Computed values

polar orthorhombic ZrO2 containing Ce on 6.25% of the cation sites in a planar arrangement, adjacent cation planes normal to the b axis being filled in turn, σ = 0, Zr30Ce2O64 supercell
functional: r²SCAN
remark: not checked against measurements
mean optical permittivity: 5.17

Yb-doped polar orthorhombic Hf0.5Zr0.5O2 (Pca2₁) with Yb on 12.5% of cation sites and charge-compensating vacancies on 3.12% of O sites, σ = 0, single SQS configuration, Hf14Zr14Yb4O62
functional: LDA
remark: not checked against measurements
mean optical permittivity: 5.15

tetragonal (P42/nmc) Hf0.5Zr0.5O2 with Nb on 6.25% of the cation sites and N on 3.12% of the anion sites, stress-free, one quasi-random Hf15Zr15Nb2O62N2 cell
functional: GGA-PBEsol
remark: not checked against measurements
mean optical permittivity: 5.58

aluminum and tantalum co-doped Hf0.5Zr0.5O2, monoclinic P21/c polymorph, 12.5% and 12.5% of cation sites respectively, σ = 0, single SQS configuration, Hf12Zr12Al4Ta4O64
functional: LDA
remark: not checked against measurements
mean optical permittivity: 5.11

Sn-doped monoclinic HfO2 (P21/c) with 6.25% of cation sites substituted, σ = 0, single SQS configuration, Hf30Sn2O64
functional: GGA-PBEsol
remark: not checked against measurements
mean optical permittivity: 4.95

tetragonal (P42/nmc) phase of ZrO2 doped with Ba on 3.12% of cation sites, with 1.56% of the O sites vacant for charge compensation, lattice-matched to the polar phase's (001) plane under 0% biaxial strain, own minimum-energy orientation, cation disorder from a single Zr31BaO63 SQS
functional: r²SCAN
remark: not checked against measurements; the tetragonal cell is distorted, and is tetragonal only on average
mean optical permittivity: 4.97

tetragonal (P42/nmc) phase of ZrO2 doped with Y on 12.5% of cation sites, with 3.12% of the O sites vacant for charge compensation, lattice-matched to the polar phase's (001) plane under +2% biaxial strain, own minimum-energy orientation, cation disorder from a single Zr28Y4O62 SQS
functional: LDA
remark: not checked against measurements; the tetragonal cell is distorted, and is tetragonal only on average
mean optical permittivity: 5.25

monoclinic (P21/c) Hf0.5Zr0.5O2 with Sc on 6.25% of the cation sites and compensating vacancies on 1.56% of the O sites, stress-free, one quasi-random Hf15Zr15Sc2O63 cell
functional: r²SCAN
remark: not checked against measurements
mean optical permittivity: 4.66

lanthanum- and gallium-doped Pca2_1 ZrO2 with the two dopants on 3.12% and 3.12% of the cation sites respectively and 1.56% of the O sites vacant for charge compensation, σ = 0, single SQS configuration, Zr30LaGaO63
functional: GGA-PBEsol
remark: not checked against measurements
mean optical permittivity: 5.49

tetragonal (P42/nmc) phase of ZrO2 doped with Dy on 12.5% of cation sites, with 3.12% of the O sites vacant for charge compensation, σ = 0, single SQS configuration, Zr28Dy4O62
functional: LDA
remark: not checked against measurements
mean optical permittivity: 5.43

tetragonal polymorph of ZrO2 (P42/nmc) with germanium replacing 6.25% of the host cations, lattice-matched to the polar phase's (111) plane under +3% biaxial strain, own minimum-energy orientation, cation disorder from a single Zr30Ge2O64 SQS
functional: GGA-PBEsol
remark: not checked against measurements; the tetragonal cell is distorted, and is tetragonal only on average
mean optical permittivity: 5.42

tetragonal (P42/nmc) ZrO2 with Al on 6.25% of the cation sites and F on 3.12% of the anion sites, stress-free, one quasi-random Zr30Al2O62F2 cell
functional: GGA-PBEsol
remark: not checked against measurements
mean optical permittivity: 5.37

tetragonal polymorph of Hf0.5Zr0.5O2 (P42/nmc) with carbon replacing 6.25% of the host cations, σ = 0, single SQS configuration, Hf15Zr15C2O64
functional: r²SCAN+rVV10
remark: not checked against measurements; the tetragonal cell is distorted, and is tetragonal only on average
mean optical permittivity: 4.75

P42/nmc Hf0.5Zr0.5O2 containing 6.25 cation% Al, 3.12 cation% Si and compensating vacancies on 1.56% of O sites, σ = 0, single SQS configuration, Zr15Hf14Al2SiO63
functional: r²SCAN
remark: not checked against measurements; the tetragonal cell is distorted, and is tetragonal only on average
mean optical permittivity: 4.69

tetragonal (P42/nmc) phase of Hf0.5Zr0.5O2 doped with Ho on 6.25% of cation sites, with 1.56% of the O sites vacant for charge compensation, σ = 0, single SQS configuration, Hf15Zr15Ho2O63
functional: LDA
remark: not checked against measurements
mean optical permittivity: 5.35

Sc-doped polar orthorhombic Hf0.25Zr0.75O2 (Pca2₁) with Sc on 6.25% of cation sites and charge-compensating vacancies on 1.56% of O sites, σ = 0, single SQS configuration, Zr23Hf7Sc2O63
functional: HSE06
remark: not checked against measurements
mean optical permittivity: 4.57

ZrO2 with the monoclinic P21/c structure, Nd acceptors on 12.5% of the cation sublattice, O-site vacancies (3.12%) providing charge compensation, σ = 0, single SQS configuration, Zr28Nd4O62
functional: r²SCAN+rVV10
remark: not checked against measurements
mean optical permittivity: 4.77

polar orthorhombic (Pca21) ZrO2 with S on 3.12% of the anion sites, σ = 0, Zr32O62S2 supercell
functional: r²SCAN+rVV10
remark: not checked against measurements
mean optical permittivity: 5.29

tetragonal (P42/nmc) phase of HfO2 doped with Pr on 6.25% of cation sites, with 1.56% of the O sites vacant for charge compensation, σ = 0, single SQS configuration, Hf30Pr2O63
functional: r²SCAN+rVV10
remark: not checked against measurements; the tetragonal cell is distorted, and is tetragonal only on average; the cell is held, and may deform if free
mean optical permittivity: 4.70

tetragonal (P42/nmc) phase of HfO2 doped with Ba on 9.38% of cation sites, with 4.69% of the O sites vacant for charge compensation, σ = 0, single SQS configuration, Hf29Ba3O61
functional: r²SCAN
remark: not checked against measurements; the tetragonal cell is distorted, and is tetragonal only on average
mean optical permittivity: 4.60

Lu-doped polar orthorhombic ZrO2 (Pca2₁) with Lu on 18.8% of cation sites and charge-compensating vacancies on 4.69% of O sites, σ = 0, single SQS configuration, Zr26Lu6O61
functional: LDA
remark: not checked against measurements; the polar phase is strongly distorted
mean optical permittivity: 5.25

tetragonal (P42/nmc) phase of Hf0.5Zr0.5O2 doped with Er on 6.25% of cation sites, with 1.56% of the O sites vacant for charge compensation, σ = 0, single SQS configuration, Hf15Zr15Er2O63
functional: r²SCAN
remark: not checked against measurements
mean optical permittivity: 4.86

dual cation-doped m-HfO2 (P21/c) with Gd on 6.25% and Ti on 3.12% of cation sites and charge-compensating vacancies on 1.56% of O sites, σ = 0, single SQS configuration, Hf29Gd2TiO63
functional: LDA
remark: not checked against measurements
mean optical permittivity: 4.98

polar orthorhombic (Pca21) ZrO2 with La on 6.25% of the cation sites and W on 3.12% of the cation sites, stress-free, one quasi-random Zr29La2WO64 cell
functional: GGA-PBEsol
remark: not checked against measurements
mean optical permittivity: 5.55